Computed values

With PBEsol, we obtain for PbSrHfTiO6 [F-43m] (on the lattice of PbSrHfZrO6) a mean distance to the closest neighbouring atom of 2.202 angstrom and a ⟨d⟩ from the Ti site to its 6 NNs of 2.010 angstrom.
Calculations on Bi2Ru2O7 (bismuth ruthenate) [Fd-3m, #227] ((110) in-plane biaxial strain of -1.5%, no out-of-plane cell relaxation) with r2SCAN yield a mean distance to the closest neighbouring atom of 2.037 angstrom, a distance from ruthenium to the closest atom in its first coordination shell of 1.971 angstrom and a maximum first-shell Ru–neighbour separation r_max of 1.987 angstrom.
With PBE, we obtain for TaNb2C3 [Immm, #71] ((100) in-plane biaxial strain of -3.6%, no out-of-plane cell relaxation) a mean distance to the closest neighbouring atom of 2.160 angstrom, a distance from niobium to the closest atom in its first coordination shell of 2.160 angstrom and a maximum first-shell Nb–neighbour separation r_max of 2.209 angstrom.
With PBEsol, we obtain for Mn3WP2As2 [Pm] (+3.6% biaxial strain in the (001) plane, other dimensions held) a mean distance to the closest neighbouring atom of 2.374 angstrom, a distance from arsenic to the closest atom in its first coordination shell of 2.371 angstrom and a maximum first-shell As–neighbour separation r_max of 2.900 angstrom.
With PBEsol, we obtain for ScAlN2 [I41/amd, #141] ((001) in-plane biaxial strain of +1.6%, no out-of-plane cell relaxation) a mean distance to the closest neighbouring atom of 2.042 angstrom, a distance from nitrogen to the closest atom in its first coordination shell of 1.995 angstrom and a maximum first-shell N–neighbour separation r_max of 2.212 angstrom.
With PBE+D3(BJ), we obtain for Ga4TeSe2S [R3m] (+4.5% biaxial strain in the (0001) plane, other dimensions held) a mean distance to the closest neighbouring atom of 2.509 angstrom, a distance from gallium to the closest atom in its first coordination shell of 2.456 angstrom and a maximum first-shell Ga–neighbour separation r_max of 2.654 angstrom.
With PBEsol, we obtain for Rb2PdF6 [Fm-3m, #225] ((001) in-plane biaxial strain of -3%, no out-of-plane cell relaxation) a mean distance to the closest neighbouring atom of 2.150 angstrom, a distance from rubidium to the closest atom in its first coordination shell of 2.943 angstrom and a maximum first-shell Rb–neighbour separation r_max of 2.985 angstrom.
With PBE, we obtain for InAlPAs [Pmm2, #25] ((001) in-plane biaxial strain of +2.4%, no out-of-plane cell relaxation) a mean distance to the closest neighbouring atom of 2.518 angstrom, a distance from phosphorus to the closest atom in its first coordination shell of 2.464 angstrom and a maximum first-shell P–neighbour separation r_max of 2.619 angstrom.
With PBE, we obtain for ScCu2InO4 [P2/m] (+1% biaxial strain in the (001) plane, other dimensions held) a mean distance to the closest neighbouring atom of 1.937 angstrom, a distance from indium to the closest atom in its first coordination shell of 2.211 angstrom and a maximum first-shell In–neighbour separation r_max of 2.246 angstrom.
Calculations on TaRu2Al [P4/mmm, #123] (sheared by +1.5% between the [100] and [001] axes) with r2SCAN yield a mean distance to the closest neighbouring atom of 2.645 angstrom, a distance from tantalum to the closest atom in its first coordination shell of 2.669 angstrom and a maximum first-shell Ta–neighbour separation r_max of 2.694 angstrom.
With PBE, we obtain for LaScTa2O8 [C2, #5] (same cell size and shape as LaYTa2O8) a mean distance to the closest neighbouring atom of 1.995 angstrom and a ⟨d⟩ from the Sc site to its 8 NNs of 2.407 angstrom.
Calculations on CSi9 [I-4, #82] (sheared by +1.5% between the [100] and [001] axes) with r2SCAN yield a mean distance to the closest neighbouring atom of 2.133 angstrom, a distance from silicon to the closest atom in its first coordination shell of 1.937 angstrom and a maximum first-shell Si–neighbour separation r_max of 2.370 angstrom.
Calculations on InGa3P4 [Amm2, #38] (same cell size and shape as InGa3As4) with PBE yield a mean distance to the closest neighbouring atom of 2.506 angstrom and a ⟨d⟩ from the P site to its 4 NNs of 2.539 angstrom.
Calculations on LaYRu6Si4 [Pmmm] (-3% biaxial strain in the (010) plane, other dimensions held) with PBEsol yield a mean distance to the closest neighbouring atom of 2.476 angstrom, a distance from silicon to the closest atom in its first coordination shell of 2.343 angstrom and a maximum first-shell Si–neighbour separation r_max of 2.372 angstrom.
Calculations on RbCuGaN2 [P-4m2, #115] (same cell size and shape as RbCuAlN2) with PBE yield a mean distance to the closest neighbouring atom of 2.219 angstrom and a ⟨d⟩ from the Ga site to its 4 NNs of 2.035 angstrom.
Calculations on Sc2Y2Al3N7 [Cm, #8] (same cell size and shape as Sc2In2Al3N7) with PBEsol yield a mean distance to the closest neighbouring atom of 2.052 angstrom and a ⟨d⟩ from the Y site to its 6 NNs of 2.262 angstrom.